DFT results

| Formula | Space group | System | Method | Cell parameter a [Å] | Lattice parameter b [Å] | Unit cell dimension c [Å] | Mean distance between the dopant and its 9 nearest neighbours [Å] | Atomic volume change ΔΩ/Ω0 [%] |
|---|---|---|---|---|---|---|---|---|
| Tl4SiS4 | Cc | Cd-on-Tl substitution (site 1 of 4), Cd doping level: 12.5% | r2SCAN | 13.36 | 11.06 | 7.439 | 3.275 | -1.530 |